{"compound": "oxygen vacancy close to the interface between SiO₂ and the polar faces of 4H-SiC (model 3)", "system": "depth 3.8 Å from interface 1 into amorphous SiO₂, 4H-SiC Si face (0001), site bonded to 2 Si", "method": "HISS", "remark": "one site in one model; shallow levels aren't counted; includes a wider rearrangement of the stack; its rebonding leaves an atom further out short of a bond", "most stable defect charge state at the valence-band edge of 4H-SiC [e]": 2, "stable charge state for EF at the 4H-SiC conduction band minimum [e]": 0.00}